According to r2SCAN+U shifted to the HSE06 gap, TiNbO4 (P2_1/c, No. 14) has a refractive index along the b axis at 589 nm of 2.74, a principal refractive index at 589 nm (32° from a) of 2.74 and a refractive index at 56° from [001] at a wavelength of 589 nm of 3.76.
According to r2SCAN+U+rVV10 shifted to the HSE06 gap, Rb3Tl3CrBr8 (C2/m, No. 12) has a principal refractive index at 589 nm (51° from a) of 1.78, a refractive index along the b axis at 589 nm of 1.80 and a refractive index at 17° from [001] at a wavelength of 589 nm of 1.82.
According to r2SCAN+U shifted to the HSE06 gap, CsCeSn2Cl8 (P-1, No. 2) has a principal refractive index at 589 nm (42° from a) of 1.70, a refractive index at 19° from [001] at a wavelength of 589 nm of 1.75 and a n(589 nm) at 41° from the b axis of 1.77.
According to r2SCAN+rVV10 shifted to the HSE06 gap, C11H11N3O (P2_1, No. 4) has a refractive index at 35° from [001] at a wavelength of 589 nm of 1.58, a refractive index along the b axis at 589 nm of 1.88 and a principal refractive index at 589 nm (40° from a) of 2.28.
According to r2SCAN shifted to the HSE06 gap, Pb5As3O9Cl (P63/m) has an ordinary refractive index at 589 nm of 2.26 and an index of refraction for c-polarized light (589 nm) of 2.28. As measured, it has a refractive index of 2.295 (finnemanite, single crystal, at 589 nm, in the basal plane) and a refractive index of 2.3449 (finnemanite, single crystal, at 486 nm, along c).
At the r2SCAN shifted to the HSE06 gap level, SrPdPtO6 (P312, No. 149) shows an ordinary refractive index at 589 nm of 0.28 and an index of refraction for c-polarized light (589 nm) of 1.81.
At the r2SCAN+rVV10 shifted to the HSE06 gap level, Cd2PdBr8 (C2/m) shows a refractive index at 25° from [001] at a wavelength of 589 nm of 4.02, a principal refractive index at 589 nm (21° from a) of 3.02 and a refractive index along the b axis at 589 nm of 4.94.
According to r2SCAN shifted to the HSE06 gap with spin–orbit coupling, K3TlBr4 (I4/mmm) has an ordinary refractive index at 589 nm of 1.88 and an index of refraction for c-polarized light (589 nm) of 1.82.
At the r2SCAN shifted to the HSE06 gap level, Rb3YAc2O6 (C2/m, No. 12) shows a refractive index at 589 nm normal to the ab plane of 1.83, a refractive index along the a axis at 589 nm of 1.89 and a refractive index along the b axis at 589 nm of 1.89.
At the r2SCAN+rVV10 shifted to the HSE06 gap level, RbYTiS4 (P21/m) shows a refractive index at 589 nm normal to the ab plane of 2.35, a refractive index along the b axis at 589 nm of 2.41 and a refractive index along the a axis at 589 nm of 2.52.
At the r2SCAN+rVV10 shifted to the HSE06 gap level, Pb3Se2At2 (C2/m, No. 12) shows a refractive index at 48° from [001] at a wavelength of 589 nm of 3.87, a principal refractive index at 589 nm (39° from a) of 4.03 and a refractive index along the b axis at 589 nm of 4.22.
According to r2SCAN shifted to the HSE06 gap, NaLiMgF4 (Imma) has a refractive index along the a axis at 589 nm of 1.33, a refractive index along the b axis at 589 nm of 1.34 and an index of refraction for c-polarized light (589 nm) of 1.34.
According to r2SCAN shifted to the HSE06 gap, GaAl(PO4)2 (C2, No. 5) has a 589 nm index of refraction with vibration direction approximately normal to (100) of 1.51, a refractive index along the b axis at 589 nm of 1.52 and a refractive index at 3° from [001] at a wavelength of 589 nm of 1.52.
At the r2SCAN shifted to the HSE06 gap level, K2LiIrH6 (P-3m1) shows an ordinary refractive index at 589 nm of 1.76 and an index of refraction for c-polarized light (589 nm) of 1.82.
According to r2SCAN+rVV10 shifted to the HSE06 gap, RbLi2AsI6 (R-3) has an ordinary refractive index at 589 nm of 2.46 and an index of refraction for c-polarized light (589 nm) of 2.34.
According to r2SCAN+U shifted to the HSE06 gap, Ni3Mo2O8(SeO3) (P-1, No. 2) has a refractive index at 39° from [001] at a wavelength of 589 nm of 2.23, a n(589 nm) at 19° from the b axis of 2.30 and a principal refractive index at 589 nm (21° from a) of 2.31.
At the r2SCAN shifted to the HSE06 gap level, KLiSi2O5 (P2_1, No. 4) shows an index of refraction at 589 nm almost perpendicular to the ab-plane of 1.54, a refractive index along the b axis at 589 nm of 1.55 and a principal refractive index at 589 nm (5° from a) of 1.56. Measurements on KLiSi2O5 (phase not stated) find a refractive index of 1.536 (at 589 nm, least principal value).
At the r2SCAN shifted to the HSE06 gap level, NaLi6IrO6 (C2/m, No. 12) shows a refractive index at 6° from [001] at a wavelength of 589 nm of 0.08, a n(589 nm) at 40° from the b axis of 1.33 and a principal refractive index at 589 nm (40° from a) of 2.70.
At the r2SCAN+rVV10 shifted to the HSE06 gap level, Fr4HfTe4 (I-42m, No. 121) shows an ordinary refractive index at 589 nm of 2.26 and an index of refraction for c-polarized light (589 nm) of 2.27.
At the r2SCAN shifted to the HSE06 gap level, CsYCdF6 (Imma) shows a refractive index along the a axis at 589 nm of 1.44, a refractive index along the b axis at 589 nm of 1.43 and an index of refraction for c-polarized light (589 nm) of 1.44.
At the r2SCAN+rVV10 shifted to the HSE06 gap level, Bi3TeCl7 (P3m1, No. 156) shows an ordinary refractive index at 589 nm of 2.46 and an index of refraction for c-polarized light (589 nm) of 2.36.
According to r2SCAN shifted to the HSE06 gap, K2VPN4 (I-4, No. 82) has an ordinary refractive index at 589 nm of 2.68 and an index of refraction for c-polarized light (589 nm) of 2.63.
According to r2SCAN shifted to the HSE06 gap, MgHgS2 (P-4m2, No. 115) has an ordinary refractive index at 589 nm of 2.68 and an index of refraction for c-polarized light (589 nm) of 2.53.
According to r2SCAN shifted to the HSE06 gap, BiBO3 (bismuth orthoborate) (P2/c, No. 13) has a refractive index at 9° from [001] at a wavelength of 589 nm of 2.07, a refractive index along the b axis at 589 nm of 2.12 and a 589 nm index of refraction with vibration direction approximately normal to (100) of 2.21.